{"formula": "Ba3SrNb2O9", "sg": "No. 164", "case": "(10-10)-plane biaxial strain: -3%", "xc": "GGA-PBEsol", "energy relative to the unstrained cell [meV/atom]": 15.00, "mean in-plane stress, positive in tension [GPa]": -5.089}